DFT (PBEsol) run on tetragonal SrLaTi2O6 in I-42m, #121, Vac_{O}⁰ (4-fold site), 40-atom supercell finished: density of states within about 0.4 eV of the Fermi energy = 0.322 states/eV per atom
TM run on trigonal PtPd3Te8 (10-10) in P-3m1, #164, 10.5-Å-thick slab (remark: doubtful: it includes the strain energy of another functional's geometry) finished: specific surface energy = 0.66 J/m2